N2⁺ + Ru(CO)2 + 2e⁻ fragmentation channel of gas-phase Ru(CO)2(N2) under electron impact | r²SCAN-D4//ωB97X-D3(BJ) (remark: not checked against measurements) | thermochemical threshold energy at 0 K 16.56 eV
appearance of Sn⁺ from gas-phase SnBr under electron impact (co-products: Br + 2 e⁻) | r²SCAN-D4//ωB97X-D3(BJ) (remark: not checked against measurements) | thermochemical threshold energy at 0 K 10.73 eV
gas-phase DEA reaction HfOBr2 + e⁻ → HfBr2 + O⁻ | PBE0-D3(BJ)//ωB97X-D3(BJ) (remark: not checked against measurements) | thermochemical threshold energy at 0 K 5.86 eV
the gas-phase dissociative ionization e⁻ + TaCl2Br → TaCl2⁺ + Br + 2 e⁻ | B2GP-PLYP-D3(BJ)//ωB97X-D3(BJ) (remark: not checked against measurements; a ground state's spin is unsure) | thermochemical threshold energy at 0 K 11.83 eV
gas-phase dissociative electron attachment e⁻ + AlMe2(NHMe) → AlMe2 + NHMe⁻ | r²SCAN-D4//ωB97X-D3(BJ) (remark: not checked against measurements) | thermochemical threshold energy at 0 K 3.81 eV
gas-phase dissociative ionization e⁻ + CF2=CH → CF2 + CH⁺ + 2 e⁻, parent molecule: 2,2-difluorovinyl radical | B2GP-PLYP-D3(BJ)//ωB97X-D3(BJ) (remark: not checked against measurements) | thermochemical threshold energy at 0 K 15.72 eV
electron-impact ion-pair formation from gas-phase ReOCl giving ReO⁺ and Cl⁻ | CCSD(T)//ωB97X-D3(BJ) (remark: not checked against measurements; some of this molecule's thresholds have a large triples correction; a ground state's spin is unsure) | thermochemical threshold energy at 0 K 9.60 eV
the gas-phase ion-pair formation e⁻ + Te(NH2) → Te⁺ + NH2⁻ + e⁻ | CCSD(T)//ωB97X-D3(BJ) (remark: not checked against measurements) | thermochemical threshold energy at 0 K 10.30 eV
process e⁻ + AlF(OH)2 → AlF(OH)⁻ + OH (DEA, gas phase) | PBE0-D3(BJ)//ωB97X-D3(BJ) (remark: not checked against measurements) | thermochemical threshold energy at 0 K 3.66 eV
gas-phase dissociative ionization e⁻ + Mo(tBu)F5 → Mo(tBu)F4⁺ (as loosely held pieces) + F + 2 e⁻ | r²SCAN-D4//ωB97X-D3(BJ) (remark: not checked against measurements) | thermochemical threshold energy at 0 K 11.86 eV
gas-phase dissociative ionization e⁻ + AsH2(OtBu) → AsH(OtBu)⁺ + H + 2 e⁻ | B2GP-PLYP-D3(BJ)//ωB97X-D3(BJ) (remark: not checked against measurements) | thermochemical threshold energy at 0 K 10.26 eV
electron attachment to an isolated MoO2Cl(OH) molecule with dissociation into neutral MoO2Cl and the OH⁻ anion | ωB97M-V//ωB97X-D3(BJ) (remark: not checked against measurements) | thermochemical threshold energy at 0 K 2.79 eV